Calculated properties

[PBEsol with spin–orbit coupling + Landauer transport] Al-doped Σ9 (221)[1-10] symmetric tilt grain boundary in fcc Ir, substitutional at Ir site, 1.13 solute atoms/nm² (remark: the same calculation in r2SCAN missed its lab check on pure metals' clean boundaries; may not be converged): segregation-induced change in GB specific resistance = 0.086 fΩ m², RA = 0.757 fΩ m², mean reflection coefficient for electrons = 58.6 %, Landauer conductance per unit cross-sectional area = 0.7745 ×10¹⁵ S/m²
[LAK + Landauer transport] C-decorated Σ13(431)/[-111] STGB in bcc-Mo, interstitial solute, areal density 3.95 nm⁻² (remark: the same calculation in r2SCAN missed its lab check on pure metals' clean boundaries; the solute changed the boundary's structure; may not be converged): segregation-induced change in GB specific resistance = 0.049 fΩ m², RA = 0.911 fΩ m², mean reflection coefficient for electrons = 50.9 %, Landauer conductance per unit cross-sectional area = 0.5585 ×10¹⁵ S/m²